DFT results

When Cl substituting for O (6-fold site) in Na4NpO5 (I4/m) (1 in 20) is calculated with r²SCAN, the theoretical gap between filled and empty levels is 0.000 eV.
When TiIrAl₂ (I-4m2) is calculated with rVV10, the theoretical band gap is 0.00 eV.
We ran LDA on a (100) slab of Cd₃STe₂ (Imm2) (t_film = 11.1 Å) and found that its ionization potential is 5.65 eV.
When La₃Pt₃InSn₂ (Amm2) is calculated with r²SCAN, the lattice constant a is 4.209 Å, the lattice constant b is 13.29 Å, the lattice constant c is 7.687 Å, the density is 10.46 g/cm³, the mean distance to the nearest neighbour is 2.949 Å and the mean distance from Sn to its 12 nearest neighbours is 3.229 Å.
We ran WC on a (010) slab of Sr₂Ga₂Al (C2/m) (t_film = 6.9 Å) and found that its work function is 2.35 eV.
When a (010) slab of CdNiF₄ (Cmmm) (t_film = 10.4 Å) is calculated with r²SCAN, the electron affinity is 4.89 eV.
We ran SG4 on CaMg₅As₄ (P-3m1) and found that its mean electron effective mass is 0.34 electron masses.
We ran HSE06 on hexagonal Y₃Ge₅ (P-62c) and found that its density of states within about 0.4 eV of the Fermi level is 0.241 states/eV per atom.
We ran r²SCAN on neutral antisite Mo on the Ta sublattice in Ta₂MoN₃ (P-6m2) (24-atom supercell) and found that its density of states within about 0.4 eV of the Fermi level is 0.362 states/eV per atom.
We ran PBEsol on a (11-20) slab of Co₃PtNi₂ (P3m1) (t_film = 5.1 Å) and found that its net magnetic moment is 1.18 μB per atom.
We ran r2SCAN+SOC on Y₂Pd₅Ge₂ (P4/mmm) and found that its density of states within about 0.4 eV of the Fermi level is 0.352 states/eV per atom.
We ran PBEsol on Zr substituting for Ti in B19 TiPt (Pmma) (with 6.25% zirconium) and found that its density of states within about 0.4 eV of the Fermi level is 0.981 states/eV per atom.
When a two-dimensional crystal of TaS₂H (R3m) (2-layer stack) is calculated with TASK, the theoretical smallest direct gap is 3.115 eV.
When LiH3Si2O6 (Fdd2) is calculated with DD-r2SCANH, the theoretical band gap is 9.86 eV.
We ran r2SCAN+rVV10 on Pb substituting for Al in Ca₃Al₂P₄ (C2/c) (1 out of 8) and found that its theoretical widest gap near the Fermi level is 0.633 eV and its theoretical gap between filled and empty levels is 0.250 eV.
We ran PBEsol on Ag₂In₂SSe₃ (C2) and found that its shear modulus (Hill average) is 14.69 GPa, its Young's modulus (Hill average) is 40.36 GPa, its highest zone-centre vibration of the computed cell is 294.4 cm⁻¹, its Poisson's ratio (Hill average) is 0.373, its longitudinal speed of sound in a polycrystal is 3.595 km/s and its transverse speed of sound in a polycrystal is 1.616 km/s.